DFT results

F-terminated Si(100)-(2×1) (one F per dimer atom), one impact of a neutral 50 eV Ar atom, incident at 75° from the normal, on a line that passes 0.63 Å from F 1.5 Å above the top and 1.83 Å from F 1.5 Å above the top, slab at 0 K, depths below the host's highest atom, negative above it | r2SCAN molecular dynamics (remark: one trajectory, not a mean) | potential energy gain after 0.8 fs: -0.01 eV | potential energy gain after 5 fs: 0.01 eV | potential energy gain after 9.2 fs: 0.02 eV | potential energy gain after 13.4 fs: 0.01 eV | potential energy gain after 17.6 fs: -0.01 eV | potential energy gain after 21.7 fs: -0.02 eV
V_As–2H complex near the Al₂O₃/Ga-terminated GaAs(001) interface, 1.7 Å into the GaAs from interface 1, the upper cation-terminated (001) face of GaAs against Al2O3 | hybrid DFT (HSE06) (remark: one site in one model; the defect moves or rebonds away from this site; includes a wider rearrangement of the stack; not checked against measurements) | passivation energy gain relative to 2 free H atoms (positive = bound), for charge 0 both with and without the added atoms: 5.71 eV | E_b relative to 2 isolated H atoms (E_b > 0 if bound), E_F at the conduction band minimum of GaAs: 5.80 eV
rhombohedral bismuth telluride, C-on-Bi substitution | hybrid DFT (HSE06) (remark: spin-orbit coupling matters here, and is left out; this method missed its lab check) | (+1/0) CTL above the VBM: 0.07 eV
HfZrO4 [Pc], La on Zr's site next to Ti on Hf's site, polar orthorhombic phase, Hf and Zr in alternate (001) planes, charge -2, spin 1/2, about C1 symmetry, nucleus: Zr with 7 O at 2.05 to 2.26 Å, 3.47 Å from the atom with the most spin | DD-PBE0 on HSE06 geometries (remark: hardly checked against measurements for such a metal; the isotropic part is numerically unsure by about 3 MHz; the isotropic part lacks core polarization) | ⁹¹Zr isotropic hyperfine coupling constant: -2.77 MHz
reaction Ru(EtCp)(dmpd)* → Ru(cyclo[C(CHCH3)CHCHCHCH])(dmpd)* + H* on Ru(0001), dmpd: 2,4-dimethylpentadienyl | harmonic transition-state theory on rev-vdW-DF2 (remark: this method missed its lab check on barriers; an adsorbate's ring lies on the surface, and has nearly left its metal) | log10 of the backward rate constant in site⁻¹ s⁻¹ at 300 °C and unit coverages: -13.9
P21/c monoclinic phase of HfO₂ with La dopants on 6.25% of cation sites and P co-dopants on 6.25%, stress-free, one quasi-random Hf28La2P2O64 cell | hybrid DFT (HSE06) (remark: not checked against measurements) | tr(ε_∞)/3: 4.11
SiClCH₃(ads) → CH₃(ads) + SiCl(ads) on mixed-terminated (Co/Si) CoSi₂(110) | optB88-vdW//rev-vdW-DF2 (remark: not checked against measurements) | energy of reaction with all species adsorbed separately: -0.04 eV
amorphous In-Ga-Zn oxide (In:Ga:Zn = 1:3:6), O atom (bonded to 2 Ga and 1 Zn; 2.94 Å from the defect) at an O vacancy (charge 0; the missing O was bonded to 2 Ga and 2 Zn; nearest metals Ga at 1.5 Å, Zn at 1.6 Å, Zn at 2.3 Å, Ga at 2.7 Å and Ga at 3.5 Å) | HSE06 on r2SCAN geometries (remark: such values missed their lab check; a learned potential made the glass) | ¹⁷O quadrupolar coupling constant C_Q: 5.93 MHz
As on the Si site at the Pnma NiSi(010)/bilayer graphene coincidence interface, one solute atom per 1.13 nm², matched at 4:21 surface cells, rotated by 12.6°, graphene strained by 2.4% and 1% | RPBE+D4 (remark: not checked against measurements; an idealized interface, with no sites tried inside the graphene) | min E_seg vs. substitutional solute in bulk NiSi (E_seg < 0: segregation favored): -1.36 eV
monoclinic HfO2 [P21/c], La on Hf's site next to interstitial Li, in its lowest form at each charge | hybrid DFT (HSE06) (remark: the supercell may bias an open shell's anisotropy; not checked against measurements) | ε(+1/0) − E_VBM at ΔV/V = -1.5% (hydrostatic): 0.618 eV | ε(+1/0) − E_VBM at ΔV/V = +1.5% (hydrostatic): 0.670 eV | (+1/0) charge transition level above the VBM at -2% biaxial strain in the (001) plane: 0.702 eV | (+1/0) charge transition level above the VBM at +2% biaxial strain in the (001) plane: 0.582 eV | CTL (+1/0) referenced to the valence band edge at -1% strain, uniaxial loading along [100]: 0.696 eV | CTL (+1/0) referenced to the valence band edge at +1% strain, uniaxial loading along [100]: 0.573 eV
zinc blende Si₀.₅Ge₀.₅, S-on-Si substitution, an ordered alloy, charge +1, spin 1/2, about Td symmetry, nucleus: Ge with 3 Si at 2.39 Å and 1 S at 2.51 Å, with the most spin, mean of 4 alike | PBEsol on HSE06 geometries (remark: the isotropic part lacks core polarization) | isotropic hyperfine coupling A_iso of the ⁷³Ge nucleus: -13.5 MHz | anisotropic ⁷³Ge hyperfine coupling constant b (A∥ = a + 2b): -5.13 MHz
Ni(dmap)2 adsorbed on Ni/Si-terminated NiSi(111) precovered with 2.6 N(CH3)2 per nm², 1.54 nm² cell, dmap: 1-dimethylamino-2-propoxide | rev-vdW-DF2 (remark: the layer rearranges into a higher form than its reference, and a lower one may exist) | d_min(Ni–Si), adsorbate Ni to surface Si: 2.15 angstrom | shortest bond from adsorbate Ni to surface Ni: 2.72 angstrom | d_min(O–Si), adsorbate O to surface Si: 1.69 angstrom | longest C-C bond length in the adsorbate: 1.54 angstrom | Ni-O bond length of the adsorbed species: 2.17 angstrom | d_max(C-O) within the adsorbate: 1.46 angstrom
reaction PH* → H* + P* on Al/Cu-terminated θ-CuAl2(101) | rev-vdW-DF2 | d(P–H) at the transition state for the bond being cleaved: 1.95 angstrom | TS imaginary mode frequency with a frozen slab (absolute value): 823 cm⁻¹ | Bader charge on the adsorbate in the transition state (net): -1.39 e | ZPVE correction to the forward barrier height: -0.07 eV
S substituting for one Co atom at a depth of 0.2 Å in Al/Co-terminated CoAl(110), S relaxes off the site | BEEF-vdW on rescaled rev-vdW-DF2 geometries (remark: the same calculation in rev-vdW-DF2 missed its lab check on pure metals) | substitution energy with S referenced to gas-phase H₂S minus H₂ and Co to ferromagnetic bulk Co: -1.11 eV | impurity segregation energy, E(this site) − E(same site type 4.1 Å deep): -4.07 eV
amorphous-phase Ru₆₀Ta₁₅C₂₅, melt-quenched | DFT (PBEsol) (remark: some light atoms bonded to each other; a learned potential made the glass) | smallest distance between two tantalum atoms: 2.74 angstrom | smallest distance between tantalum and carbon atoms: 2.07 angstrom | smallest distance between tantalum and ruthenium atoms: 2.48 angstrom | smallest distance between two carbon atoms: 1.44 angstrom | smallest distance between carbon and ruthenium atoms: 1.92 angstrom | smallest distance between two ruthenium atoms: 2.36 angstrom
amorphous In-Ga-Zn oxide (In:Ga:Zn = 2:1:1), In atom (bonded to 6 O; 3.78 Å from the defect) at an O vacancy with one H 2.9 Å away (charge -1; as H on metal; the missing O was bonded to 2 In, 1 Ga and 1 Zn; the metals nearest to the vacant site are Ga at 1.6 Å, In at 1.9 Å, Zn at 2.3 Å, In at 2.3 Å and Zn at 3.0 Å) | LAK on r2SCAN geometries (remark: such values missed their lab check, which had only other elements; a learned potential made the glass; it may ionize in a larger cell; metals trap two of the electrons, and in HSE06 such forms are almost never as stable as charge +1) | nuclear quadrupole interaction constant C_Q(¹¹⁵In): -218 MHz
the aqueous equilibrium [Co(H2PO4)(H2O)5]²⁺ + H2PO4⁻ ⇌ [Co(H2PO4)2(H2O)4]⁺ + H2O, ligand, in any protonation state: phosphate | PBE0-D3(BJ)/SMD//B3LYP-D4 with no outer waters (remark: the same calculation in ωB97M-V/SMD missed its lab check; the method's mean absolute error on like measurements is 10.0 log units) | lg K for complex formation at 25 °C: 11.6
aqueous conversion of [TeO(C2HO4)2(OH)3]⁻ (octahedral, singlet, ligand bound by 2 carboxyl O, protonated at carboxyl O ×2) to [TeO(C2O4)2(OH)]⁻ (octahedral, singlet, ligand bound by 4 carboxyl O), balanced by liquid water; ligand, in any protonation state: oxalate | ωB97M-V/SMD//B3LYP-D4 with no outer waters (remark: not checked against measurements) | standard Gibbs free energy change at 25 °C: -28.6 kJ/mol
amorphous In-Zn-O with In:Zn = 2:1, In atom (with a share of the trapped electrons; neighbours O at 2.09, 2.12 and 2.16 Å; nearest metal Zn at 3.31 Å; 3.99 Å from the defect) at interstitial H (charge -1; as a hydroxyl; nearest metals Zn at 2.1 Å, Zn at 2.4 Å, In at 2.7 Å, In at 2.8 Å and In at 2.9 Å) | HSE06 on r2SCAN geometries (remark: such values missed their lab check, which had only other elements; a learned potential made the glass; it may ionize in a larger cell; metals trap two of the electrons, and in HSE06 such forms are almost never as stable as charge +1) | nuclear quadrupole interaction constant C_Q(¹¹⁵In): 162 MHz | quadrupolar asymmetry parameter η_Q: 0.50
surface step Ti(CH₃)Cl₃* → TiCl₃* + CH₃* on Si-terminated C54-TiSi₂(111) with a preadsorbed Si coverage of 8.8 nm⁻², 1.36 nm² cell | rev-vdW-DF2 (remark: this method missed its lab check on clean surfaces' barriers) | activation barrier relative to the adsorbed reactant: 0.21 eV | TS energy vs. gas-phase reactant: -0.27 eV | transition-state energy relative to that on the clean surface, both referenced to the gas phase: 0.68 eV
hydrogenated amorphous silicon, with 10% H (modelled as H12Si108), reaction Si-H + NH3 → Si-NH2 + H2 of one molecule with one Si-H bond, at one 1.5 Å bond picked as typical, with the attacked Si bonded to H at 1.50, Si at 2.30, Si at 2.32 and Si at 2.32 Å, and the leaving H to 1 Si | r2SCAN on r2SCAN+rVV10 geometries (remark: barely checked against measurements; a learned potential made the glass; some cells of the glass have a lower form; probably about 0.2 eV too low, to judge by coupled cluster on molecules; the highest of 2 saddles) | reaction barrier measured from the free molecule and the empty glass: 1.32 eV
MoO2(acac)2 adsorbed on Mo(110) precovered with 1.7 acac per nm², 1.75 nm² cell, acac: acetylacetonate | r2SCAN+rVV10//rev-vdW-DF2 (remark: the same calculation in rev-vdW-DF2 missed its lab check on clean surfaces; an adsorbed state may be short-lived; the search may have missed a lower arrangement of the layer) | change in adsorption energy relative to the clean surface (positive = weaker binding): 0.50 eV
AbA-BcB-AbA-BcB-CaC-AbA-stacked 6L MoS₂, sites lettered from the bottom, anions in capitals | rev-vdW-DF2 with spin-orbit coupling (remark: not checked against measurements) | difference in mean electrostatic potential at the atomic sites (layer 2 minus layer 1, counted from the bottom): -51.3 mV | difference in mean electrostatic potential at the atomic sites (layer 3 minus layer 2, counted from the bottom): 60.5 mV | difference in mean electrostatic potential at the atomic sites (layer 4 minus layer 3, counted from the bottom): -62.1 mV | difference in mean electrostatic potential at the atomic sites (layer 5 minus layer 4, counted from the bottom): -63.4 mV | difference in mean electrostatic potential at the atomic sites (layer 6 minus layer 5, counted from the bottom): -71.6 mV
pristine copper (111) substrate, surface Cu atom (bonded to 9 Cu, and to In of the adsorbate; level with the adsorbate-free surface's top heavy atom; one of 3 alike) beside intact adsorbed (3-dimethylaminopropyl)dimethylindium, coverage 1.14 per nm² | PBEsol ΔSCF on r2SCAN+rVV10 geometries (remark: its lab check passed, but had no case like this; partly dissociated, with a bond stretched by over 18%; at best metastable, as a reacted form is lower) | Cu 2p3/2 binding energy (referenced to the Fermi level, calibrated to one measured line): 932.64 eV | ΔBE(Cu 2p3/2) vs. the substrate peak: -0.17 eV